Calculations on fluorine on the phosphorus site ($\mathrm{F_{P}}$) in ordered In$_{0.25}$Al$_{0.75}$P (space group P$\bar{4}$3m, cubic) (alloy with ordered site occupancies) with r2SCAN with HSE06 band edges (remark: a further charge may be stable) yield an upper limit of the stable charge-state range of 2 e and a lowest stable defect charge state of 0.00 e.
Calculations on tungsten at an interstitial site ($\mathrm{W_{i}}$) in ordered Ga$_{0.875}$Al$_{0.125}$As (space group F$\bar{4}$3m, cubic) (alloy with ordered site occupancies) with DD-RSH-CAM (remark: a lower state may be missing; a further charge may be stable; a charge may not be stable; this method missed its lab check) yield an upper limit of the stable charge-state range of 3 e.